DFT results

crystal  space group  system  method  volume [Å³ per atom]
tetragonal Ta3Co  P4/mmm  without spin polarization  r²SCAN  16.0